Calculated properties

r²SCAN+rVV10 predicts that a NbSb2(001) (C2/m)/SrBi2Ta2O9(100) (Cmc2_1) junction has a smallest cross-interface atomic separation of 1.80 angstrom and an interfacial dipole energy of -1.63 eV.
r²SCAN+rVV10 gives a CoPt(101) (P4/mmm)/Li2CN2(101) (I4/mmm) junction a smallest cross-interface atomic separation of 2.17 angstrom and an interfacial dipole energy of 2.08 eV.
r²SCAN+rVV10 gives a HfTe2(0001) (P-3m1)/TiRe(111) (Pm-3m) junction a smallest cross-interface atomic separation of 2.57 angstrom and a contact potential difference Φ(HfTe2) − Φ(TiRe) of 0.34 eV.
r²SCAN+rVV10 gives a Pt2B(0001) (P6_3/mmc)/MgAl2O4(111) (Fd-3m) junction a smallest cross-interface atomic separation of 2.32 angstrom and an interfacial dipole energy of 3.33 eV.
r²SCAN+rVV10 gives R32 Ni3Se2(10-11) on R-3m Ba2PCl(10-14) a smallest cross-interface atomic separation of 2.13 angstrom and an interfacial dipole energy of 1.63 eV.
r²SCAN+rVV10 gives a Zr3Si(110) (P4_2/n)/LaAlO3(10-14) (R-3c) junction a smallest cross-interface atomic separation of 2.08 angstrom and an interfacial dipole energy of 0.59 eV.
r²SCAN+rVV10 gives a RuAl(110) (Pm-3m)/Lu2WO6(001) (P2/c) junction a smallest cross-interface atomic separation of 1.85 angstrom.
r²SCAN+rVV10 predicts that a Pd7Se2(001) (P2_1/c)/KMgH3(110) (Pm-3m) junction has a smallest cross-interface atomic separation of 1.66 angstrom and an interfacial dipole energy of 2.07 eV.
r²SCAN+rVV10 predicts that a ZrSi(010) (Cmcm)/Ag2O3(010) (Fdd2) junction has a smallest cross-interface atomic separation of 1.65 angstrom and an interfacial dipole energy of -1.56 eV.
r²SCAN+rVV10 predicts that a LaB6(111) (Pm-3m)/Si3N4(10-10) (P6_3/m) junction has a smallest cross-interface atomic separation of 1.55 angstrom and an interfacial dipole energy of -1.37 eV.
r²SCAN+rVV10 predicts that a SeO2(100) (P4_2/mbc)/SiO2(101) (P4_12_12) junction has a smallest cross-interface atomic separation of 1.66 angstrom and an interfacial dipole energy of -0.95 eV.
r²SCAN+rVV10 gives a CuAl2(110) (I4/mcm)/Rb2HgO2(001) (I4/mmm) junction a smallest cross-interface atomic separation of 1.81 angstrom and an interfacial dipole energy of 3.94 eV.